First-principles data

According to LAK on r2SCAN geometries, an O atom (bonded to 2 In and 1 Ga; 3.90 Å from the defect) at an O vacancy (charge +2; the missing O was bonded to 3 In; nearest metals In at 2.4 Å, In at 2.6 Å, In at 2.9 Å, Zn at 3.1 Å and In at 4.0 Å) in a-InGaZnO$_4$ (low density, 4.75 g/cc) (remark: such values missed their lab check; a learned potential made the glass) has a ¹⁷O NMR quadrupolar coupling parameter C_Q of 3.74 MHz.